## V2Ga5 (P4/mbm), elements: metals
r2SCAN meta-GGA results
minimum site-exchange energy of two unlike atoms: 2.69 eV

## pyrite-type IrO2, (100) surface
r2SCAN meta-GGA results
surface formation energy: 2.14 J m-2

## Li3GdBr6 (C2), (001) surface
r2SCAN+rVV10 results
surface formation energy: 0.20 J m-2

## Ga4As3Se (I-42m)
r2SCAN+rVV10 results
shear modulus G: 7 GPa
elastic modulus (E): 21 GPa

## Y7Al24VO48 (P1)
HSE06 hybrid DFT results
computed bandgap: 3.45 eV

## CuGeAs2 (I-42d), (001) surface
RPBE results
RPBE adsorption energy of O: 0.56 eV

## HfZr3 (P63/mmc), (20-21) surface
r2SCAN meta-GGA results
non-dissociative H2 adsorption energy with the r2SCAN functional: -0.50 eV

## Cu2ZnSiTe4 (I-4)
DD-r2SCANH with spin-orbit coupling results
computed bandgap: 1.01 eV
measured: Cu2ZnSiTe4 (tetragonal, I-42m): band gap 1.47 eV